DFT results

Calculations on H interstitial at a threading edge dislocation in AlN (P63mc) (Burgers vector 1/3⟨11-20⟩, line along [0001], glide plane (1-100), core structure: 4 ring, one defect per 10.0 Å of line) with r2SCAN yield a dNN(H) at the dislocation core, q = +1 of 1.03 Å, a Löwdin atomic charge of H at the dislocation core (defect charge state +1) of 0.29 e, a distance of the lowest-energy site from the dislocation core centre, charge state +1 of 1.8 Å and an excess Voronoi cell volume in the defect-free core at its preferred segregation site (charge state +1) of 7.1 %.